First-principles data

| compound | symmetry | functional | elastic stiffness coefficient c$_{44}$ [GPa] | Poisson's ratio (Hill) | v$_L$ (polycrystal) [km/s] | aggregate shear-wave velocity V$_S$ [km/s] | elastic Debye temperature θ$_D$ [K] |
|---|---|---|---|---|---|---|---|
| ScPtGa | P-6m2 | PET-MAD-S 1.6 (machine-learned potential) | 43.19 | 0.323 | 4.269 | 2.184 | 282.5 |
| RuRh$_2$Zn | P4/mmm | MACE-MPA-0 (machine-learned potential) | 120.4 | 0.293 | 5.685 | 3.075 | 424.8 |